BiRhCl6 in C2 by r2SCAN + SOC → valence spin splitting 46 meV, valence spin splitting coefficient α 0.26 eV Å, conduction spin splitting 0.00 meV
Cu₂Ti₃Sb(PO₄)₆ in #146 by HSE06 hybrid DFT → calculated band gap 1.34 eV